Computed values

Within LDA, α-cristobalite GeO2 in P41212 (+2.4% biaxial strain in the (001) plane, other dimensions held) is found to have a lowest zone-center optical phonon frequency (negative if imaginary) of 64.09 cm^-1. Within PBE, CaPbTe2 in P4/mmm is found to have a lowest zone-center optical phonon frequency (negative if imaginary) of 30.87 cm^-1. A two-dimensional crystal of ordered GaSe0.5S0.5 was studied in PBEsol, where its lowest zone-center optical phonon frequency (negative if imaginary) equals 60.72 cm^-1. wurtzite GaN in P63mc was studied in PBEsol, where its lowest zone-center optical phonon frequency (negative if imaginary) equals 136.2 cm^-1, its ε∞ (isotropic average) equals 5.852 and its direction-averaged n(0) equals 2.419. Experiment gives it an electronic permittivity of 5.35 (wurtzite, high-frequency) and a refractive index of 2.4 (hexagonal).